First-principles data

formula, symmetry, case, experiment, theory, remark, result
HfOS, Pnma, "wavelength: 355, thickness: 2000, diameter: 80, bias: 5, gap: HSE06, bands: semilocal", -, "a photodiode's simulation (drift-diffusion, with HSE06's gap and AMSET on r2SCAN's bands)", -, photodiode f_3dB 2.79 GHz; quantum efficiency at a wavelength of 355 nm 67 %; bandwidth-efficiency product 1.88 GHz; photodiode saturation current density 707.4 A/cm²
Cu3In intermetallic, P63/mmc, -, -, r²SCAN, -, G 37 GPa; Young modulus 102 GPa
SnGeS2, P21, -, -, G0W0 from r2SCAN (with r2SCAN's spin-orbit coupling added), -, calculated lowest direct G₀W₀ quasiparticle gap including SOC 2.27 eV; calculated energy of the minimum direct gap above E_g in G₀W₀ with SO coupling 0.08 eV
titanium tantalum oxide TiTa3O6, R-3, -, -, r2SCAN+U, -, V/N 13.0 A^3/atom
V2H, P42/mnm, (310) surface, -, r²SCAN, -, surface energy γ 1.94 J/m^2
ScAl9N10, P3m1, -, -, r²SCAN, -, static ε_r 9.6
Sc2Hg2O, Fd-3m, element: Sc, -, r2SCAN+rVV10 with spin-orbit coupling, -, V_zz(Sc) -11.61 10²¹ V/m²; field-gradient asymmetry (V_xx − V_yy)/V_zz at the Sc nucleus 0.00; nuclear quadrupole coupling constant of ⁴⁵Sc 61.77 MHz; highest Sc-45 NQR transition frequency 13.24 MHz
zinc cobalt sulfide ZnCoS2, R3m, -, -, r2SCAN+rVV10, -, ΔE_f -0.71 eV/atom
LiMg4MnTi18N24, Immm, -, -, r²SCAN, -, incompressibility 257 GPa
Zn3N2, Ia-3, -, "formation enthalpy -22.2 kJ/mol (cubic D5_3 type, 298 K)", r²SCAN, -, ΔE_f -0.03 eV/atom
BaZnCl2F2, Cmc21, -, -, r²SCAN, -, calculated band gap 4.83 eV
thallium copper zirconium selenide TlCuZrSe3, Cmcm, -, -, r²SCAN, -, V/N 24.1 A^3/atom
Zn2SiO4-II, -, -, -, HSE, or more, minimum same-k energy spacing from the lowest conduction band to the next near the conduction band minimum in HSE06 3 eV
BaBe8As2P4, Immm, -, -, r2SCAN+rVV10, -, G 65 GPa; Young modulus 154 GPa
Ca3YO4, C2/m, -, -, r²SCAN, -, total magnetic moment per atom 0.00 μB/atom
B4O3N2, Cm, -, -, r2SCAN+rVV10, -, incompressibility 93 GPa
LiCdIn2 intermetallic, P4/mmm, spin-orbit: if heavy, -, linear response in r2SCAN, -, electron-phonon coupling constant 0.57
copper titanium selenide Cu2TiSe3, Pmmn, -, -, r²SCAN, -, G 13 GPa; Young modulus 31 GPa
Li2Ge2TeSe2, R-3m, -, -, r2SCAN+rVV10, -, theoretical density 4.87 g/cm3; energy above the convex hull of competing phases 113 meV atom⁻¹; cohesive energy (E_coh) 3.36 eV/atom
HfIr3H, Pm-3m, -, -, SCAN, -, V/N 12.4 A^3/atom
cadmium telluride CdTe3, C2/c, -, -, r2SCAN+rVV10, -, calculated band gap 0.46 eV
CaRuIr, Imma, -, -, r²SCAN, -, theoretical density 10.32 g/cm3; energy above the convex hull of competing phases 73 meV atom⁻¹; cohesive energy (E_coh) 5.40 eV/atom; Fermi-level density of states 0.77 per eV per atom
potassium palladium telluride K2PdTe, Cmcm, -, -, HSE, -, calculated E_g^dir 1.69 eV; calculated E_g^SOC 1.57 eV; theoretical density 4.05 g/cm3; energy above the convex hull of competing phases 3 meV atom⁻¹
titanium copper boride Ti5Cu4B8, Immm, -, -, "r2SCAN, at 300 K with vibrations", -, V(300 K) from r2SCAN with phonon contributions 9.83 A^3/atom
Sr(N3)F, P-6m2, (10-10)-oriented surface, -, r²SCAN, -, surface energy γ 0.34 J/m^2
NbAl5 intermetallic, P-62c, -, -, r²SCAN, -, V/N 16.0 A^3/atom
ilmenite-type ZnGeO3, R-3, "temperature: 300, grain: 20", -, r²SCAN, -, "phonon thermal conductivity κ_ph in the direction where it is highest, from the Boltzmann equation with r2SCAN at 300 K 11.28 W m-1 K-1; direction-averaged phonon thermal conductivity of the isotopically pure crystal at 300 K from the Boltzmann transport equation with r2SCAN 10.24 W m-1 K-1; relative weight of four-phonon processes in the scattering of heat-conducting phonons at 300 K (r2SCAN Boltzmann transport) 9.6 %; thermal-conductivity-weighted median phonon mean free path at 300 K from r2SCAN BTE calculations 49.4 nm; phononic thermal conductivity κ_ph parallel to the crystallographic a axis at 300 K from the BTE at the r2SCAN level 11.28 W m-1 K-1; lattice thermal conductivity along the b axis at 300 K (BTE, r2SCAN) 11.28 W m-1 K-1"
NbC8, P6/mmm, -, -, r²SCAN, -, ΔE_f 0.33 eV/atom
PaReCo intermetallic, Imma, -, -, r²SCAN, -, incompressibility 180 GPa
titanium niobium nitride Ti4NbN5, I4/m, spin-orbit: if heavy, -, anisotropic Eliashberg theory in r2SCAN, -, "anisotropic Eliashberg T_c (r2SCAN, with any spin-orbit correction) 14.6 K"
bismuth rhodium telluride BiRhTe, P213, "temperature: 600, bands: hse06, doping: 19", -, "Boltzmann transport at a constant relaxation time (r2SCAN's bands fitted to HSE06's, without spin-orbit coupling)", -, "thermoelectric power from the band structure alone for 10¹⁹ holes/cm³ at 600 K 374 uV/K; conductivity mass of holes (p = 10¹⁹ cm⁻³, T = 600 K) 0.30 m₀; N_v*K* (p-type, 10¹⁹ cm⁻³, 600 K) 12.1; p-type PF_max (600 K, τ = 10 fs) 79.9 μW/(cm K²); maximum p-type power factor along the best axis at 600 K (τ = 10 fs) 79.9 μW/(cm K²); ratio of the maximum p-type power factor along the best axis to the worst-axis power factor at the same carrier concentration and 600 K 1.0"
cesium indium bismuth antimonide Cs4In2BiSb3, Cmcm, -, -, r2SCAN+rVV10, -, V/N 45.0 A^3/atom